First-principles data

## K$_{5}$CuAs$_{2}$ [#194]
r2SCAN+rVV10 shifted to the HSE06 gap results
long-wavelength refractive index: 2.41
electronic part of the relative permittivity (ε$_{el}$): 5.81
refractive index at a wavelength of 589 nm: 3.13
double refraction at long wavelengths: 0.481
birefringence at 589 nm: 1.164
direct absorption edge (α = 1 μm⁻¹): 1.65 eV

## Tl$_{5}$CmS$_{4}$ [#12]
r2SCAN+rVV10 shifted to the HSE06 gap results
long-wavelength refractive index: 3.04
electronic part of the relative permittivity (ε$_{el}$): 9.23
refractive index at a wavelength of 589 nm: 3.97
double refraction at long wavelengths: 0.111
birefringence at 589 nm: 0.524
direct absorption edge (α = 1 μm⁻¹): 1.89 eV

## OF$_{2}$ (oxygen difluoride) [#62]
r2SCAN+rVV10 shifted to the HSE06 gap results
long-wavelength refractive index: 1.43
electronic part of the relative permittivity (ε$_{el}$): 2.05
refractive index at a wavelength of 589 nm: 1.44
double refraction at long wavelengths: 0.331
birefringence at 589 nm: 0.342
Abbe's number: 71

## C$_{24}$H$_{24}$FeN$_{6}$O$_{2}$Se$_{2}$ [#2]
r2SCAN+rVV10 shifted to the HSE06 gap results
long-wavelength refractive index: 1.81
electronic part of the relative permittivity (ε$_{el}$): 3.27
refractive index at a wavelength of 589 nm: 1.88
double refraction at long wavelengths: 0.496
birefringence at 589 nm: 0.561
direct absorption edge (α = 1 μm⁻¹): 2.46 eV

## MnVO$_{4}$ [#74]
r2SCAN+U shifted to the HSE06 gap results
long-wavelength refractive index: 2.44
electronic part of the relative permittivity (ε$_{el}$): 5.93
refractive index at a wavelength of 589 nm: 2.58
double refraction at long wavelengths: 0.470
birefringence at 589 nm: 0.513
Abbe's number: 12

## NiSc7Br12 [R-3]
r2SCAN+rVV10 shifted to the HSE06 gap results
long-wavelength refractive index: 2.67
electronic part of the relative permittivity (ε$_{el}$): 7.12
refractive index at a wavelength of 589 nm: 2.50
double refraction at long wavelengths: 0.234
birefringence at 589 nm: 0.818
direct absorption edge (α = 1 μm⁻¹): 1.09 eV

## PbCoOsO$_{6}$ [#149]
r2SCAN+U shifted to the HSE06 gap results
long-wavelength refractive index: 3.39
electronic part of the relative permittivity (ε$_{el}$): 11.5
refractive index at a wavelength of 589 nm: 4.19
double refraction at long wavelengths: 0.023
birefringence at 589 nm: 0.057
direct absorption edge (α = 1 μm⁻¹): 0.91 eV

## C$_{6}$H$_{20}$CuN$_{4}$O$_{6}$ [#2]
r2SCAN+rVV10 shifted to the HSE06 gap results
long-wavelength refractive index: 1.56
electronic part of the relative permittivity (ε$_{el}$): 2.44
refractive index at a wavelength of 589 nm: 1.58
double refraction at long wavelengths: 0.104
birefringence at 589 nm: 0.111
Abbe's number: 63

## AgSnTeO$_{6}$ [#15]
r2SCAN shifted to the HSE06 gap results
long-wavelength refractive index: 2.34
electronic part of the relative permittivity (ε$_{el}$): 5.46
refractive index at a wavelength of 589 nm: 3.41
double refraction at long wavelengths: 0.498
birefringence at 589 nm: 2.378
direct absorption edge (α = 1 μm⁻¹): 1.98 eV

## CuGa$_{2}$Se$_{3}$Br [#8]
r2SCAN+rVV10 shifted to the HSE06 gap results
long-wavelength refractive index: 2.52
electronic part of the relative permittivity (ε$_{el}$): 6.37
refractive index at a wavelength of 589 nm: 2.79
double refraction at long wavelengths: 0.064
birefringence at 589 nm: 0.132
direct absorption edge (α = 1 μm⁻¹): 1.97 eV

## Fe$_{2}$H$_{2}$Br$_{7}$ [#1]
r2SCAN+U+rVV10 shifted to the HSE06 gap results
long-wavelength refractive index: 1.94
electronic part of the relative permittivity (ε$_{el}$): 3.78
refractive index at a wavelength of 589 nm: 2.07
double refraction at long wavelengths: 0.247
birefringence at 589 nm: 0.302
direct absorption edge (α = 1 μm⁻¹): 2.54 eV

## RbTl$_{2}$NpF$_{8}$ [#119]
r2SCAN shifted to the HSE06 gap results
long-wavelength refractive index: 1.75
electronic part of the relative permittivity (ε$_{el}$): 3.05
refractive index at a wavelength of 589 nm: 1.85
double refraction at long wavelengths: 0.026
birefringence at 589 nm: 0.054
direct absorption edge (α = 1 μm⁻¹): 2.30 eV

## RbGd2CuSe4 [Cmcm]
r2SCAN+rVV10 shifted to the HSE06 gap results
long-wavelength refractive index: 2.53
electronic part of the relative permittivity (ε$_{el}$): 6.38
refractive index at a wavelength of 589 nm: 2.77
double refraction at long wavelengths: 0.131
birefringence at 589 nm: 0.195
direct absorption edge (α = 1 μm⁻¹): 2.05 eV

## Ni6OF11 [Amm2]
r2SCAN+U shifted to the HSE06 gap results
long-wavelength refractive index: 1.61
electronic part of the relative permittivity (ε$_{el}$): 2.60
refractive index at a wavelength of 589 nm: 1.65
double refraction at long wavelengths: 0.089
birefringence at 589 nm: 0.122
direct absorption edge (α = 1 μm⁻¹): 3.29 eV

## CaY$_{2}$Se$_{2}$S$_{2}$ [#10]
r2SCAN+rVV10 shifted to the HSE06 gap results
long-wavelength refractive index: 2.35
electronic part of the relative permittivity (ε$_{el}$): 5.52
refractive index at a wavelength of 589 nm: 2.50
double refraction at long wavelengths: 0.076
birefringence at 589 nm: 0.101
direct absorption edge (α = 1 μm⁻¹): 3.15 eV

## RbUTeSe [#160]
r2SCAN+rVV10 shifted to the HSE06 gap results
long-wavelength refractive index: 2.72
electronic part of the relative permittivity (ε$_{el}$): 7.41
refractive index at a wavelength of 589 nm: 1.92
double refraction at long wavelengths: 0.603
birefringence at 589 nm: 0.435
direct absorption edge (α = 1 μm⁻¹): 1.08 eV